Simulation summary

According to PBEsol, the NaSrBi (10-10) surface in P-62m, no. 189 (thickness t = 21.6 Å) has a calculated band gap of 0.2 eV.